Simulation summary

PET-OMat-S (machine-learned potential) run on BaLaPd2P2 in P-3m1 finished: polycrystalline shear modulus in the Voigt-Reuss-Hill approximation = 28.43 GPa, E_Hill = 76.00 GPa, elastic constant C11 = 131.1 GPa, elastic constant C12 = 79.27 GPa, elastic constant C13 = 47.27 GPa, elastic constant C33 = 103.1 GPa
MACE-MPA-0 (machine-learned potential) run on Ni₂PtMo in I4̄m2, No. 119 finished: polycrystalline shear modulus in the Voigt-Reuss-Hill approximation = 105.2 GPa, E_Hill = 279.6 GPa, elastic constant C11 = 348.8 GPa, elastic constant C12 = 234.3 GPa, elastic constant C13 = 216.3 GPa, elastic constant C33 = 421.6 GPa
PET-MAD-S 1.6 (machine-learned potential) run on Tl₃Ag₃TeSe₅ in Cm, No. 8 finished: polycrystalline shear modulus in the Voigt-Reuss-Hill approximation = 20.05 GPa, E_Hill = 53.90 GPa, maximum zone-centre phonon frequency ω_max of the modelled cell = 151.5 cm-1, mixing energy relative to AgTlSe₂ and AgTlTe₂ in the R3̄m structure = 2.793 meV/atom, Hill-averaged Poisson ratio = 0.344, speed of sound (longitudinal, polycrystalline) = 3.181 km s⁻¹
PET-MAD-S 1.6 (machine-learned potential) run on NbSiBi in P4/nmm, No. 129 finished: polycrystalline shear modulus in the Voigt-Reuss-Hill approximation = 66.93 GPa, E_Hill = 167.5 GPa, elastic constant C11 = 194.7 GPa, elastic constant C12 = 88.93 GPa, elastic constant C13 = 89.63 GPa, elastic constant C33 = 119.2 GPa
PET-OMat-S (machine-learned potential) run on CdLiPSe₄ in I4̄, No. 82 finished: polycrystalline shear modulus in the Voigt-Reuss-Hill approximation = 4.57 GPa, E_Hill = 12.77 GPa, elastic constant C11 = 29.25 GPa, elastic constant C12 = 12.88 GPa, elastic constant C13 = 18.34 GPa, elastic constant C33 = 26.30 GPa
SevenNet-0 (machine-learned potential) run on PdNiCo₂Zr₂ in C2/m, No. 12 finished: polycrystalline shear modulus in the Voigt-Reuss-Hill approximation = 42.13 GPa, E_Hill = 116.9 GPa, Hill-averaged Poisson ratio = 0.387, speed of sound (longitudinal, polycrystalline) = 5.114 km s⁻¹, polycrystalline transverse sound velocity = 2.194 km s⁻¹, Debye temperature derived from elastic moduli = 301.2 K
PET-MAD-S 1.6 (machine-learned potential) run on Al₆CuAg in P4/mmm, No. 123 finished: polycrystalline shear modulus in the Voigt-Reuss-Hill approximation = 38.43 GPa, E_Hill = 101.8 GPa, elastic constant C11 = 147.0 GPa, elastic constant C12 = 77.94 GPa, elastic constant C13 = 66.22 GPa, elastic constant C33 = 156.7 GPa
MACE-MPA-0 (machine-learned potential) run on GaRbO₂ in I4̄2d, No. 122 finished: polycrystalline shear modulus in the Voigt-Reuss-Hill approximation = 26.72 GPa, E_Hill = 69.94 GPa, elastic constant C11 = 120.3 GPa, elastic constant C12 = 34.69 GPa, elastic constant C13 = 49.45 GPa, elastic constant C33 = 62.80 GPa